Calculated properties

When the Co2IrCr (001) surface (Cmcm, No. 63) (6.0 Å film) is calculated with GGA-PBEsol (remark: doubtful), the specific surface energy is 2.84 J m-2.
We ran r²SCAN on the Ru2YGe2 (100) surface (I4/mmm, No. 139) (8.4 Å film) and found that its specific surface energy is 2.09 J m-2.